[HSE06+D3] monoclinic zinc azide (Zn(N3)2) (space group P2_1/c, No. 14): magnetization M = 0.0 μB/atom
[r2SCAN] stannite Cu2CdSiTe4 (space group I-42m), temperature: 300: phonon thermal conductivity κ_ph in the direction where it is highest, from the Boltzmann equation with r2SCAN at room temperature = 5.28 W/(m·K), κ_L (avg., isotopically pure, 300 K, r2SCAN-BTE) = 5.02 W/(m·K), Γ_4ph/Γ_total of heat-carrying phonons at room temperature (r2SCAN, BTE) = 16.9 %, thermal-conductivity-weighted median phonon mean free path at room temperature from r2SCAN BTE calculations = 107.5 nm, a-axis lattice thermal conductivity at room temperature (r2SCAN, phonon BTE) = 5.28 W/(m·K), b-axis lattice thermal conductivity at room temperature from the Boltzmann transport equation with r2SCAN = 5.28 W/(m·K)
[Boltzmann equation in r2SCAN, with Sc's mass set to 114.8] delafossite copper scandium oxide (space group R-3m, No. 166), temperature: 300, mass of: Sc, mass: 114.8: average lattice thermal conductivity at room temperature (BTE, r2SCAN) with the atomic mass of one element changed = 20.74 W/(m·K), lattice thermal conductivity along the most conductive direction at room temperature (BTE, r2SCAN, atomic mass of one element changed) = 26.29 W/(m·K), minimum over directions of the lattice thermal conductivity κ_l at room temperature from r2SCAN Boltzmann transport with mass substitution on one element = 17.97 W/(m·K), κ_L,max/κ_L,min at room temperature (r²SCAN, BTE, mass of one element modified) = 1.46, isotopically pure average lattice thermal conductivity at room temperature (r2SCAN, BTE, one element's mass changed) = 20.99 W/(m·K), mean phonon Γ/ω at room temperature (r2SCAN BTE, atomic mass of one species altered) = 1.89 %
[r2SCAN] orthorhombic IrIn2 (space group Fddd, No. 70): photon-energy span of the hyperbolic band = 0.00 eV, C* = 2, CIELAB L* = 70, CIELAB red–green component = 2, b* = 0.0, minimum plasma frequency over polarization directions = 4.32 eV
[DD-RSH-CAM with spin-orbit coupling] BaSr3Sc2Ga2O10 (space group P21): computed electronic band gap = 6.0 eV
[r2SCAN] Tl4PbBi3 (space group I4/mmm): magnetization M = 0.0 μB/atom
[r2SCAN+rVV10] tetragonal Hf3Te2 (space group I4/mmm, No. 139), (001) surface: γ_surf = 0.2 J/m^2
[strained cells' levels (r2SCAN, without spin-orbit coupling)] orthorhombic GaSbTe (space group Pnma, No. 62), temperature: 900, bands: hse06, carriers: holes, doping: 19: deformation potential E_def of the valence band = 2.3 eV
[r2SCAN+U] cubic Cu3ZnO4 (space group P-43n, No. 218): crystal density = 6.56 g/cc, E_compound − E_competing phases = 57 meV per atom
[r2SCAN] rhombohedral IrGaSi6 (space group R-3m, No. 166), (0001) surface: γ_surf = 1.1 J/m^2
[r2SCAN] tetragonal Li5MgN4 (space group P4/m, No. 83): G = 58 GPa, Young's modulus E = 139 GPa
[an optimally tuned hybrid with spin-orbit coupling] orthorhombic Li2GaGeO3N (space group Pmn2_1, No. 31): computed electronic band gap = 4.4 eV
[r2SCAN] Tb2Ni6ZnAl8Si (space group Cmmm): V/N = 15 A^3/atom
[r2SCAN] rhombohedral LaInN2 (space group R-3m, No. 166): G = 47 GPa, Young's modulus E = 128 GPa
[phonons alone in r2SCAN, at 300 K] Dy3Ga2Sn3 (space group P-62m): r2SCAN electron mean free path at room temperature = 9.3 nm
[r2SCAN+rVV10] BaSrPH (space group P21/c), (11-1) surface: γ_surf = 0.6 J/m^2